SrCo2Ga5 [Immm], neutral Co-on-Ga antisite (8-fold site), 32-atom cell, from the pure elements by DFT (PBEsol) → ΔEf 1.40 eV